Simulation summary

| Compound | Symmetry | Functional | Remark | Magnetic moment per atom [μ_B/atom] |
|---|---|---|---|---|
| Sb4Te3 | R-3m | DFT-LDA | - | 0.00 |
| Ca2MgWO6 | P21/c | HSE06 hybrid DFT | - | 0.00 |
| ScNi$_{4}$Sn | F-43m | r2SCAN meta-GGA | - | 0.00 |
| NbWB$_{3}$ | Cmcm | r2SCAN meta-GGA | - | 0.00 |
| ZrSe$_{5}$ | Cmcm | r²SCAN+D4 | - | 0.00 |
| CuNbO$_{3}$ | C2/m | r2SCAN meta-GGA | - | 0.00 |
| RbVO$_{3}$ | Pbcm | HSE06 hybrid DFT | - | 0.00 |
| Bi$_{4}$As$_{2}$Se$_{3}$ | P-3m1 | r2SCAN meta-GGA | - | 0.00 |
| CuAsTe | Pnma | rev-vdW-DF2 | - | 0.00 |
| BaNiGe | Pnma | r²SCAN+rVV10 | - | 0.00 |
| Pb3GeS4 | I4/mmm | r²SCAN+rVV10 | - | 0.00 |
| BeCdGe$_{2}$As$_{4}$ | I-4 | r2SCAN meta-GGA | - | 0.00 |
| RbPt$_{2}$Te$_{3}$ | R-3m | r²SCAN+rVV10 | - | 0.00 |
| Ba$_{2}$ZnIn$_{3}$ | Cm | r²SCAN+rVV10 | - | 0.00 |
| Li$_{2}$MgSi | P-43m | r2SCAN meta-GGA | - | 0.00 |
| Cu$_{3}$AsS$_{4}$ | Pmn2$_{1}$ | HSE06 hybrid DFT | - | 0.00 |
| YAlS$_{3}$ | Pnma | r2SCAN meta-GGA | - | 0.00 |
| ErAsSe | Pnma | r²SCAN+rVV10 | 4f moments left out | 0.00 |
| Y5Si3N9 | Cmce | HSE06 hybrid DFT | - | 0.00 |
| La3NiGa | C2/m | r2SCAN meta-GGA | - | 0.00 |
| Sr2FeSbO6 | P21/c | r²SCAN+U | - | 0.00 |
| Sc$_{4}$C$_{3}$ | I-43d | r2SCAN meta-GGA | - | 0.00 |
| NaFe$_{3}$Al$_{9}$ | C2/m | r2SCAN meta-GGA | - | 0.41 |
| Co$_{2}$Al$_{2}$Si | P-3m1 | r2SCAN meta-GGA | - | 0.00 |
| CaPtIn | Pnma | r2SCAN meta-GGA | - | 0.00 |
| KCaV$_{2}$F$_{9}$ | C222$_{1}$ | r²SCAN+U | the magnetic order is undecided | 0.00 |
| YSn$_{2}$ | Cmcm | r2SCAN meta-GGA | - | 0.00 |
| SrAg$_{2}$GeSe$_{4}$ | I222 | HSE06 hybrid DFT | - | 0.00 |
| Ca$_{4}$LaTe$_{5}$ | I4/mmm | r2SCAN meta-GGA | - | 0.00 |
| AgTmTe2 | P-3m1, trigonal | r²SCAN+rVV10 | 4f moments left out | 0.00 |
| gamma-GeTe | Pnma | HSE06+D3 | - | 0.00 |
| 6H-perovskite LiBa$_{3}$Ir$_{2}$O$_{9}$ | - | r2SCAN meta-GGA | the magnetic order is undecided | 0.00 |